Simulation summary

- hexagonal bismuth selenide iodide (P6<sub>3</sub>mc, no. 186): SCAN+rVV10 electron effective mass 1.09 m0
- rhombohedral NaSr<sub>2</sub>TlCl<sub>6</sub> (R3, no. 146): PET-OMAD-S (machine-learned potential) lowest optical-branch frequency at the BZ center (negative for an imaginary mode) 42.97 cm^-1
- rhombohedral AuCrS2 (#166), +2% equibiaxial strain in (10-10): r²SCAN50 total magnetic moment per atom 0.0 Bohr magnetons per atom
- tetragonal RaAuSeF (P4/nmm, no. 129), -1.5% (110) biaxial strain, out-of-plane dimension fixed: HSE (remark: without LO-TO splitting) highest optical phonon frequency at Γ 253 cm^-1